* double perovskite InAgCs<sub>2</sub>F<sub>6</sub>: r²SCAN+D3(BJ) computed bandgap 2.6 eV
* rhombohedral Sr<sub>3</sub>NaSbO<sub>6</sub> (R-3c): PBE computed bandgap 3.0 eV
* alpha-Sn (Fd-3m), (111) surface, 11.3 Å film, hydrogen-capped: PBE computed bandgap 0.2 eV [measured: bulk Sn (α, Fd-3m): band gap = 0.0 eV (0 K)]
* HfTiW2O8 (P1): SCAN computed bandgap 0.0 eV
* galena (lead sulfide) (Fm-3m), (110) surface, 12.5 Å thick film: HSE06 computed bandgap 1.6 eV [measured: bulk PbS (Fm-3m): band gap = 0.4 eV (298 K)]
* cubic Ru<sub>2</sub>P (diruthenium phosphide) (Fm-3m), (111) surface, 6.3 Å thick film: LDA computed bandgap 0.0 eV
* rhombohedral AlGaAs<sub>2</sub> (R3m): HSE06 computed bandgap 1.9 eV
* monoclinic GaInSe<sub>2</sub> (Cm), 2D sheet, 2-layer: rVV10 computed bandgap 1.1 eV
* tetragonal TiHf<sub>2</sub>N<sub>3</sub> (I4/mmm), (001) surface, 13.5 Å thick film: PBE computed bandgap 0.0 eV
* trigonal Al1 Ga1 In2 P4 (P3m1), (11-20) facet, 4.0-Å-thick slab: PBE computed bandgap 2.1 eV [measured: bulk Al0.25Ga0.25In0.5P (alloy, F-43m): band gap = 2.25 eV (disordered alloy, at direct-indirect crossover composition)]
* 3R-molybdenum disulfide (R3m): HSE06@PBE computed bandgap 1.3 eV
* tetragonal InScN<sub>2</sub> (P4/mmm), (110) surface, 11.4 Å thick film: PBE (remark: doubtful: the gap is so narrow that the bands may be crossed or inverted) computed bandgap 0.1 eV